Formula  Space group  Case  Method  Result
MgO  Fm-3m  N on O's site, charge 0, spin 1/2, about D3d symmetry  r²SCAN on HSE06 geometries  net spin on all the Mg atoms 0.06 electrons; net spin on all the N atoms 0.77 electrons; net spin on all the O atoms 0.17 electrons
alpha-quartz silica  -  defect pair of an O vacancy and Mg at the Si position (VO–MgSi), charge state -1, total spin 1/2, approximate point group C1  DD-PBE0 on HSE06 geometries  net spin on all the Mg atoms 0.09 electrons; net spin on all the O atoms 0.24 electrons; net spin on all the Si atoms 0.68 electrons